## RbO3I (space group R3m)
SevenNet-l3i5+D3(BJ) (machine-learned potential) results
energy of formation: -1.14 eV/atom

## tantalum trialuminide (space group P4/mmm)
PET-OMAD-S (machine-learned potential) results
energy of formation: -0.11 eV/atom
measured: TaAl3 (I4/mmm): formation enthalpy -95.3 kJ/mol (298 K, Knudsen effusion mass spectrometry)

## rock-salt nickel monohydride
PBEsol results
energy of formation: -0.13 eV/atom
measured: formation enthalpy -4.4 kJ/mol

## Ga3PSb2 (space group Imm2)
PBE results
energy of formation: -0.21 eV/atom